First-principles data

| Formula | Space group | Theory | Remark | CBM effective mass [mₑ] |
|---|---|---|---|---|
| ZnBi2ZrO6 | R3 | r2SCAN+D3(BJ)-ATM | - | 0.67 |
| rhombohedral AlNaS₂ | R3̄m | r²SCAN | - | 0.42 |
| trigonal SnSi₅C₆ | P3m1 | GLLB-SC | - | 0.50 |
| Mg2PdO4 | Cmmm | GGA-PBEsol | doubtful | 0.74 |
| monoclinic BiAu₅F₈ | C2/m | SOGGA11 | - | 0.49 |
| triclinic Sb₃AsN₄O₄ | P1 | HSE | - | 0.49 |
| monoclinic InRb₂CsCl₄ | P2/m | vdW-DF-cx | - | 0.70 |
| Ca2La2O2S3 | C2/m | vdW-DF | - | 1.07 |
| orthorhombic MgSr₂Sb₂ | Cmc2₁ | GGA-PBEsol | - | 0.28 |
| Mg2SeTe | R-3m | r²SCAN | - | 0.26 |
| tetragonal PbSr₄Te₅ | I4/m | GGA-PBEsol | - | 0.20 |
| trigonal RhRbS₂ | P3̄m1 | AM05 | - | 0.43 |
| monoclinic Mg₄Cd₂SOTe₄ | C2 | r²SCAN | - | 0.20 |
| BeZn4S5 | I-4m2 | BEEF-vdW | - | 0.21 |
| InGa5B2N8 | R3m | DFT-LDA | - | 0.27 |
| monoclinic AuCaO₂ | C2/m | GGA-PBEsol | - | 0.35 |